- Ti3MoNi4 (space group R-3m): r2SCAN volume 13 Å³ per atom
- Mg5HgO6 (space group C2/m): MACE-MPA-0 (machine-learned potential) volume 11 Å³ per atom
- ordered Hf2Sc0.5Ga0.5N (space group P-6m2, no. 187): r2SCAN volume 16 Å³ per atom
- HgCs2F6 (space group Fm-3m, no. 225): LDA volume 18 Å³ per atom